Simulation summary

At the HSE06 on r2SCAN geometries level, an O atom (bonded to 1 In and 2 Ga; 3.87 Å from the defect) at interstitial H (charge -1; as H on metal; nearest metals Ga at 1.7 Å, Ga at 2.0 Å, Zn at 2.9 Å, Ga at 2.9 Å and Ga at 3.4 Å) in a-InGaZnO4 at a low density of 5.53 g/cm³ (remark: such values missed their lab check; a learned potential made the glass; usually not the lowest form at this charge; includes a lasting rearrangement of the glass; the sign means little, as η is near 1) shows a quadrupole coupling C_Q of ¹⁷O of -3.85 MHz.